Calculated properties

When a (100)-oriented Nb3Ni5Sb5 surface (space group C2, monoclinic) (9.2 Å film) is calculated with HSE, the theoretical band gap is 0.00 eV.

We ran HISS+SOC on La2ZnPtO6 (space group R-3, rhombohedral) and found that its theoretical band gap is 4.49 eV.

We ran optB88-vdW on a (110)-oriented ZrAuIn surface (space group F-43m, cubic) (15.9 Å film) and found that its theoretical band gap is 0.00 eV.

We ran r²SCAN+SOC on a (110)-oriented YPdAuIn surface (space group F-43m, cubic) (4.8 Å film) and found that its theoretical band gap is 0.00 eV.